Calculated properties

gas-phase dissociation GeMe3(NHtBu) → GeMe2(NHtBu) + CH3 | r2SCAN-D4//ωB97X-D3(BJ) (remark: not checked against measurements) | bond dissociation energy at 0 K: 2.98 eV
substitutional Zn at a site 2.1 Å below the Mo(110) surface | rev-vdW-DF2 | height of Zn above the clean surface's top atoms: -2.15 Å | displacement of Zn from the lattice site: 0.02 Å | distance from Zn to the nearest Mo: 2.75 Å | Bader charge of Zn: -0.10 e | largest displacement of a host atom: 0.11 Å